Calculated properties

crystal	system	functional	remark	initial-state In 1s binding-energy shift (relative to its element's mean in the defect-free film) [eV]	initial-state In 1s binding-energy shift (relative to the same atom without the defect) [eV]
amorphous In-Zn oxide (In:Zn = 2:1)	In atom (bonded to 5 O; 2.98 Å from the defect) at interstitial H (charge -1; as H on metal; nearest metals In at 1.8 Å, Zn at 2.2 Å, Zn at 2.5 Å, In at 2.7 Å and In at 3.0 Å)	r²SCAN	not checked against measurements; a learned potential made the glass; usually not the lowest form at this charge; includes a lasting rearrangement of the glass; without the cell's charged background, about 0.2 eV higher per unit of positive charge; with the core hole its sign may differ	-0.17	-0.12
a-InGaZnO (In:Ga:Zn = 2:3:1)	In atom (bonded to 5 O; to 4 O without the defect; 2.74 Å from the defect) at an O vacancy (charge +2; the missing O was bonded to 3 In; nearest metals In at 2.2 Å, In at 2.4 Å, In at 2.7 Å, Ga at 2.8 Å and Zn at 3.3 Å)	r²SCAN	not checked against measurements; a learned potential made the glass; without the cell's charged background, about 0.2 eV higher per unit of positive charge; with the core hole its sign may differ	0.04	0.31
amorphous In-Ga-O with In:Ga = 2:1	In atom (bonded to 6 O; 3.90 Å from the defect) at an O vacancy (charge +2; the missing O was bonded to 3 Ga; nearest metals Ga at 2.2 Å, Ga at 2.5 Å, Ga at 2.6 Å, Ga at 2.8 Å and Ga at 3.1 Å)	r²SCAN	not checked against measurements; a learned potential made the glass; the structure isn't a minimum in HSE06; without the cell's charged background, about 0.2 eV higher per unit of positive charge; with the core hole its sign may differ	0.28	0.30
amorphous In-Zn-O with In:Zn = 5:1	In atom (neighbours O at 2.18, 2.20, 2.22, 2.26 and 2.32 Å; H at 1.78 Å; nearest metal In at 3.08 Å; 1.78 Å from the defect) at interstitial H (charge -1; as H on metal; nearest metals In at 1.8 Å, In at 2.3 Å, In at 2.5 Å, In at 3.1 Å and In at 3.1 Å)	r²SCAN	not checked against measurements; a learned potential made the glass; usually not the lowest form at this charge; includes a lasting rearrangement of the glass; without the cell's charged background, about 0.2 eV higher per unit of positive charge; with the core hole its sign may differ	0.33	-0.17
amorphous In-Ga-Zn oxide (In:Ga:Zn = 2:1:2)	In atom (neighbours O at 2.09, 2.12, 2.18 and 2.18 Å; H at 1.81 Å; nearest metal Zn at 2.87 Å; 1.81 Å from the defect) at interstitial H (charge -1; as H on metal; nearest metals In at 1.8 Å, Zn at 1.9 Å, Ga at 2.7 Å, Zn at 2.8 Å and In at 3.6 Å)	r²SCAN	not checked against measurements; a learned potential made the glass; usually not the lowest form at this charge; includes a lasting rearrangement of the glass; without the cell's charged background, about 0.2 eV higher per unit of positive charge; with the core hole its sign may differ	0.21	0.06
amorphous In-Ga-O with In:Ga = 1:1	In atom (bonded to 5 O; 3.57 Å from the defect) at an O vacancy holding one H (charge +1; as H on metal; the missing O was bonded to 1 In and 2 Ga; nearest metals Ga at 1.9 Å, In at 2.3 Å, Ga at 2.8 Å, In at 3.5 Å and In at 3.6 Å)	r²SCAN	not checked against measurements; a learned potential made the glass; without the cell's charged background, about 0.2 eV higher per unit of positive charge; with the core hole its sign may differ	-0.09	-0.07
a-InGaZnO (In:Ga:Zn = 5:1:6)	In atom (with a share of the trapped electrons; neighbours O at 2.10, 2.11, 2.23 and 2.25 Å; nearest metal In at 2.88 Å; 2.35 Å from the defect) at an O vacancy with one H 2.5 Å away (charge -1; as H on metal; the missing O was bonded to 3 In; the metals nearest to the vacant site are In at 1.9 Å, In at 2.2 Å, In at 2.4 Å, In at 2.5 Å and Ga at 3.6 Å)	r²SCAN	not checked against measurements; a learned potential made the glass; it may ionize in a larger cell; metals trap two of the electrons, and in HSE06 such forms are almost never as stable as charge +1; includes a lasting rearrangement of the glass; without the cell's charged background, about 0.2 eV higher per unit of positive charge; with the core hole its sign may differ	0.40	0.10
amorphous In-Ga-Zn oxide (In:Ga:Zn = 3:2:1)	In atom (bonded to 6 O; 3.95 Å from the defect) at an O vacancy holding two H (charge 0; as two H on metals; the missing O was bonded to 1 In and 2 Ga; nearest metals Ga at 2.1 Å, In at 2.1 Å, Ga at 2.4 Å, Ga at 3.2 Å and In at 3.7 Å)	r²SCAN	not checked against measurements; a learned potential made the glass; with the core hole its sign may differ	-0.34	-0.04
In<sub>2</sub>O<sub>3</sub> in the amorphous state	In atom (neighbours O at 2.13, 2.18, 2.20, 2.25 and 2.29 Å; H at 1.89 Å; nearest metal In at 3.21 Å; 1.89 Å from the defect) at an O vacancy holding one H (charge +1; as H on metal; the missing O was bonded to 4 In; nearest metals In at 2.3 Å, In at 2.4 Å, In at 2.5 Å, In at 2.6 Å and In at 3.5 Å)	r²SCAN	not checked against measurements; a learned potential made the glass; without the cell's charged background, about 0.2 eV higher per unit of positive charge; with the core hole its sign may differ	0.15	0.06